DFT results

crystal & symmetry & case & functional & remark & result \\
\hline
orthorhombic ordered AlP$_{0.25}$As$_{0.75}$ & Amm2 & - & LDA & - & calculated band gap 1.20 eV \\
HfWGa6 & C2/m & - & LDA & doubtful: it includes the strain energy of another functional's geometry & formation energy -0.17 eV/atom \\
monoclinic MgCdSn$_{2}$O$_{6}$ & Cm & - & PET-OMat-S+D3(BJ) (machine-learned potential) & - & volume 13.1 Å³/atom \\
cubic nickel disilicide (NiSi$_{2}$) & Fm$\bar{3}$m & at 3 GPa & PET-MAD-S 1.6 (machine-learned potential) & - & lowest optical phonon at the zone centre (negative if imaginary) 335.4 cm⁻¹ \\